Sn₄Ni₆Pd (space group P3m1)
functional: PBEsol
a: 4.252 angstrom
lattice constant c: 10.39 angstrom
ρ: 9.526 g/cm3
average nearest-neighbor distance: 2.502 angstrom